Simulation summary

## α-cristobalite SiO2(101) with 4.9 single silanols per nm², reaction O-Ge(OEt)3* + Sb(SiMe3)3 → O-Ge(OEt)2(Sb(SiMe3)2)* + SiMe3(OEt) (ligand swap with a co-reactant; following O-H* + Ge(OEt)4 → O-Ge(OEt)3* + EtOH; the grafted Ge is bonded to one O of the surface), 1.63 nm² cell
ωB97M-V//r2SCAN+rVV10 results
remark: not checked against measurements
activation barrier (from the adsorbed state): 1.39 eV
transition-state energy (relative to the separated reactants): 0.53 eV
reverse barrier (from the adsorbed products): 2.52 eV
overall barrier (largest rise from any state to a later one, desorption included): 1.39 eV